compound, case, theory, remark, 0 K thermochemical limit for the reaction [eV]
gas-phase dissociative electron attachment e⁻ + InMe(nBu) → In(nBu)⁻ + CH3, -, PBE0-D3(BJ)//ωB97X-D3(BJ), not checked against measurements, 0.87
the gas-phase dissociative electron attachment e⁻ + NOI → NI⁻ (as loosely held pieces) + O, -, B2GP-PLYP-D3(BJ)//ωB97X-D3(BJ), not checked against measurements, 3.93
gas-phase dissociative electron attachment e⁻ + La(vinyl)Cl2 → LaCl2 + C2H3⁻, -, B2GP-PLYP-D3(BJ)//ωB97X-D3(BJ), not checked against measurements, 2.80
dissociative electron capture by FeO(OH) in the gas phase giving FeO + OH⁻, -, PBE0-D3(BJ)//ωB97X-D3(BJ), not checked against measurements; a ground state's spin is unsure, 2.18
MoOCl2 + O⁻ channel of DEA to gaseous MoO2Cl2, -, ωB97M-V//ωB97X-D3(BJ), "not checked against measurements; unsure, as CCSD(T) disagrees", 4.28
WS2 + S⁻ channel of DEA to gaseous WS3, -, B2GP-PLYP-D3(BJ)//ωB97X-D3(BJ), not checked against measurements; a ground state's spin is unsure, 3.15
"e + MoO2(NH2)2 → NH2 + MoO2(NH2)+ + 2e (dissociative ionization, gas phase)", -, CCSD(T)//ωB97X-D3(BJ), not checked against measurements; some of this molecule's thresholds have a large triples correction, 12.23
gas-phase dissociative ionization e⁻ + HMe-amd → CH3NHC(CH3)NCH2⁺ + H + 2 e⁻, "parent molecule: N,N'-dimethylacetamidine", ωB97M-V//ωB97X-D3(BJ), -, 9.27
the gas-phase ion-pair formation e⁻ + RuH2F2 → RuH2F⁺ (rearranged) + F⁻ + e⁻, -, PBE0-D3(BJ)//ωB97X-D3(BJ), not checked against measurements, 9.87
the gas-phase dissociative electron attachment e⁻ + ZrMeF2 → ZrMeF + F⁻, -, r2SCAN-D4//ωB97X-D3(BJ), not checked against measurements; a ground state's spin is unsure, 3.63
gas-phase ion-pair formation e⁻ + AlH2Me → AlHMe⁺ + H⁻ + e⁻, -, CCSD(T)//ωB97X-D3(BJ), not checked against measurements, 9.49
gas-phase dissociative electron attachment e⁻ + HfCl(NMe2)2 → HfCl(NMe2) + NMe2⁻, -, r2SCAN-D4//ωB97X-D3(BJ), not checked against measurements; the spin-orbit correction may lower a closed shell slightly too much, 3.55